Calculated properties

GGA-PBEsol predicts that alpha-alane (AlH<sub>3</sub>) (-2.25% biaxial strain in the (10-10) plane) has a strain energy per atom of 3.529 meV atom⁻¹ and an average in-plane stress (σ<sub>xx</sub> + σ<sub>yy</sub>)/2 (tensile > 0) of -2.920 GPa.
GGA-PBE gives ZrNbF6 (space group Fm-3m) (-1% biaxial strain in the (111) plane) a DOS within ~0.2 eV of E<sub>F</sub> of 1.084 states/eV per atom, a strain energy per atom of 0.313 meV atom⁻¹ and an average in-plane stress (σ<sub>xx</sub> + σ<sub>yy</sub>)/2 (tensile > 0) of -0.226 GPa.
PET-OMAD-S+D3(BJ) (machine-learned potential) predicts that demicheleite-(Br) (BiSBr) (space group Pnma, no. 62) (+2.4% uniaxial strain along [001]) has a strain energy per atom of 1.079 meV atom⁻¹ and a longitudinal stress in uniaxial tension (+) or compression (−) of 0.592 GPa.
GGA-PBE predicts that InYAl2N4 (space group Pmm2) has a density of 5.004 g/cm³, a mean nearest-neighbor separation of 1.991 Å, a cell parameter a of 3.495 Å, a cell parameter along the b axis of 4.687 Å, a c lattice constant of 6.356 Å and a ⟨d<sub>NN</sub>⟩ (Y site, 5-fold coordination) of 2.286 Å.
PW91 predicts that HfNb<sub>7</sub>C<sub>2</sub>N<sub>6</sub> (space group Pmm2, no. 25) (-3.6% biaxial strain in the (100) plane) has a DOS within ~0.4 eV of E<sub>F</sub> of 0.416 states/eV per atom.
r²SCAN gives NiCu<sub>4</sub>Al<sub>7</sub> (space group Pmmm, no. 47) a DOS within ~0.4 eV of E<sub>F</sub> of 0.291 states/eV per atom.
GGA-PBEsol gives TiNbCo<sub>6</sub> (space group P4/mmm, no. 123) (+1% uniaxial strain along [001]) a cell parameter a of 3.545 Å, a c lattice constant of 7.161 Å, a density of 9.123 g/cm³, a mean nearest-neighbor separation of 2.501 Å, a minimum distance from Ti to its nearest neighbors of 2.499 Å and a distance from titanium to the furthest atom in its first coordination sphere of 2.506 Å.
GGA-PBE predicts that Sr<sub>2</sub>NCl (space group R-3m, no. 166) (-3% biaxial strain in the (0001) plane) has a strain energy per atom of 15.68 meV atom⁻¹ and an average in-plane stress (σ<sub>xx</sub> + σ<sub>yy</sub>)/2 (tensile > 0) of -3.568 GPa.
MACE-MPA-0 (machine-learned potential) predicts that Al4FeHgS8 (space group F-43m) has a bulk modulus K of 84 GPa.
LDA gives VPtS<sub>4</sub> (space group P2/m, no. 10) a net spin moment of 0.2 Bohr magnetons per atom.
GGA-PBE gives AgAuAl (space group R3m, no. 160) a density of 10.58 g/cm³, a mean nearest-neighbor separation of 2.689 Å, a cell parameter a of 3.039 Å, a c lattice constant of 19.54 Å and a ⟨d<sub>NN</sub>⟩ (Au site, 12-fold coordination) of 2.931 Å.
PBEsol+U gives GdPtHgMg (space group F-43m, no. 216) (on the lattice of GdPtHgCd) a calculated band gap E<sub>g</sub> of 0.0 eV.
r²SCAN predicts that ordered Zr<sub>0.8</sub>Hf<sub>0.2</sub>O<sub>2</sub> (space group Immm, no. 71) (at 12 GPa) has an electron band mass of 0.84 m₀.
rev-vdW-DF2 gives H<sub>2</sub>SeO<sub>4</sub> (space group P2<sub>1</sub>2<sub>1</sub>2<sub>1</sub>, no. 19) (remark: doubtful) an orientationally averaged effective hole mass (harmonic average) of 4.928 m₀.
GGA-PBEsol gives NbN (space group Fm-3m) a cell parameter a of 4.371 Å, a density of 8.501 g/cm³, a mean nearest-neighbor separation of 2.186 Å, a minimum distance from N to its nearest neighbors of 2.186 Å and a distance from nitrogen to the furthest atom in its first coordination sphere of 2.186 Å. When it is measured, a = 4.393 Å (δ, cubic) and the density is 8.4 g/cm³ (fcc, 298 K).
HSE06 gives a sheet of HfZrSe4 an ionization energy of 6.0 eV.
GFN1-xTB (tight binding) predicts that GaAl2As3 (space group P3m1) has a lowest q = 0 optical phonon frequency ν<sub>opt</sub> (minus sign if imaginary) of 42.93 cm⁻¹.
PBE+U predicts that Ba<sub>2</sub>RuMnO<sub>6</sub> (space group C2/m, no. 12) has a ΔE<sub>f</sub> of -2.4 eV per atom.
GGA-PBEsol predicts that GdBrCl<sub>2</sub> (space group Pm, no. 6) (on the lattice of LaBrCl2) has a mean nearest-neighbor separation of 2.911 Å and a ⟨d<sub>NN</sub>⟩ (Gd site, 9-fold coordination) of 2.945 Å.
GGA-PBE gives HfVO<sub>4</sub> (space group P2<sub>1</sub>/c, no. 14) (remark: doubtful) a DOS within ~0.4 eV of E<sub>F</sub> of 0.416 states/eV per atom and a spin polarisation in the vicinity of the Fermi level of 97.77 %.
r²SCAN gives Ta<sub>4</sub>CN<sub>3</sub> (space group Pm-3m, no. 221) a mean atomic volume of 11 Å3/atom.
HSE06 predicts that NaSrIn<sub>3</sub>P<sub>4</sub> (space group P-43m, no. 215) has a calculated lowest direct band-gap energy E<sub>dir</sub> of 0.973 eV.
GGA-PBE gives Mg<sub>2</sub>SnSiN<sub>4</sub> (space group I-4, no. 82) (+1.6% uniaxial strain along [001], other dimensions held) an orientationally averaged effective hole mass (harmonic average) of 1.142 m₀, a strain energy per atom of 1.807 meV atom⁻¹ and a longitudinal stress in uniaxial tension (+) or compression (−) of 2.900 GPa.
rev-vdW-DF2 gives Ti2ZrS3Se3 (space group P3m1) (+3% uniaxial strain along [1-100]) a strain energy per atom of 5.393 meV atom⁻¹ and a longitudinal stress in uniaxial tension (+) or compression (−) of 2.938 GPa.
LDA predicts that ordered Zr<sub>0.5</sub>Ti<sub>0.5</sub>O<sub>2</sub> (space group I-4m2, no. 119) has an electron band mass of 0.69 m₀.
GW (G0W0 from PBE) gives CuAu-type In<sub>0.5</sub>Ga<sub>0.5</sub>P (+1% biaxial strain in the (001) plane) a calculated lowest direct band-gap energy E<sub>dir</sub> of 1.284 eV. Experimentally, unstrained In0.5Ga0.5P (alloy, F-43m) has a band gap of 1.98 eV.
GGA-PBE gives cassiterite (SnO<sub>2</sub>) (+0.75% shear strain between [100] and [001]) a lowest q = 0 optical phonon frequency ν<sub>opt</sub> (minus sign if imaginary) of 109.0 cm⁻¹.
r²SCAN+rVV10 predicts that MoGeSi (space group I4mm, no. 107) has a DOS within ~0.2 eV of E<sub>F</sub> of 0.085 states/eV per atom.
GGA-PBEsol predicts that Sn3GeSi2N8 (space group Pm) has a mean atomic volume of 13 Å3/atom.
GGA-PBE gives Ag<sub>2</sub>P (space group P6/mmm, no. 191) a density of 7.653 g/cm³, a mean nearest-neighbor separation of 2.742 Å, a cell parameter a of 4.734 Å, a c lattice constant of 2.758 Å and a ⟨d<sub>NN</sub>⟩ (P site, 14-fold coordination) of 3.018 Å.
GLLB-SC gives HfZr<sub>3</sub>SSe<sub>7</sub> (space group P3m1, no. 156) an orientationally averaged effective hole mass (harmonic average) of 0.351 m₀.
HSE06 predicts that a sheet of ordered W<sub>0.5</sub>Mo<sub>0.5</sub>O<sub>3</sub> (remark: doubtful) has an ionization energy of 9.8 eV.